r²SCAN+SOC predicts that holes in Sc2TeSe2 (Immm) (remark: The undoped crystal's own electrons and holes change the coefficient by 10 μV/K or more up to 10¹⁸ per cm³ at 900 K, and the second set's often at heavier doping and lower temperature too. Those values hang on the gap, and on giving electrons and holes the same relaxation time. r2SCAN usually makes a gap too narrow. HSE06 gives these bands a gap of 1.16 eV) has a largest ratio of power factor to scattering time at 300 K with a thermopower of at least 100 μV/K in magnitude of 2.3 ×10¹⁰ W/(m K² s) and a largest ratio of power factor to scattering time at 600 K with a thermopower of at least 100 μV/K in magnitude of 21 ×10¹⁰ W/(m K² s).

HSE06+SOC predicts that electron transport in SnSiF6 (Fm-3m) has a maximum PF/τ at 300 K of 14 ×10¹⁰ W/(m K² s), a maximum PF/τ at 600 K of 36 ×10¹⁰ W/(m K² s) and a maximum PF/τ at 900 K of 53 ×10¹⁰ W/(m K² s).

HSE06+SOC predicts that electron transport in BeCu2GeTe4 (I-4) has a maximum PF/τ at 300 K of 5.1 ×10¹⁰ W/(m K² s), a maximum PF/τ at 600 K of 16 ×10¹⁰ W/(m K² s) and a maximum PF/τ at 900 K of 28 ×10¹⁰ W/(m K² s).

HSE06+SOC gives positive charge carriers (holes) in calcium hexafluoroplatinate(IV) (R-3) (remark: The holes are so heavy that they may hop rather than move in bands, which the calculation assumes) a maximum PF/τ at 300 K of 5.2 ×10¹⁰ W/(m K² s), a maximum PF/τ at 600 K of 3.7 ×10¹⁰ W/(m K² s) and a maximum PF/τ at 900 K of 2.7 ×10¹⁰ W/(m K² s).

HSE06+SOC predicts that positive charge carriers (holes) in NiK2As2 (Cmcm) has a maximum PF/τ at 300 K of 17 ×10¹⁰ W/(m K² s), a maximum PF/τ at 600 K of 20 ×10¹⁰ W/(m K² s) and a maximum PF/τ at 900 K of 22 ×10¹⁰ W/(m K² s).

r²SCAN+SOC gives positive charge carriers (holes) in Ag2CaTe2 (P-3m1) a largest ratio of power factor to scattering time at 300 K with a thermopower of at least 100 μV/K in magnitude of 5.9 ×10¹⁰ W/(m K² s).

HSE06+SOC gives positive charge carriers (holes) in Be2CdSe3 (Fdd2) a maximum PF/τ at 300 K of 6.4 ×10¹⁰ W/(m K² s), a maximum PF/τ at 600 K of 17 ×10¹⁰ W/(m K² s) and a maximum PF/τ at 900 K of 26 ×10¹⁰ W/(m K² s).

HSE06+SOC predicts that electrons in Sb2TeS2 (R3m) has a maximum PF/τ at 300 K of 5.4 ×10¹⁰ W/(m K² s), a maximum PF/τ at 600 K of 24 ×10¹⁰ W/(m K² s) and a maximum PF/τ at 900 K of 50 ×10¹⁰ W/(m K² s).